Calculations on zinc-blende cadmium sulfide (+4.5% shear, axes [001] and [110]) with SCAN0 yield a calculated bandgap energy of 2.88 eV. In the lab, unstrained CdS (sphalerite, F-43m) shows a band gap of 2.42 eV (298 K).
With PET-MAD-S 1.6 (machine-learned potential), we obtain for BaCu2TiS3Se [P1] an enthalpy of formation of -1.29 eV per atom.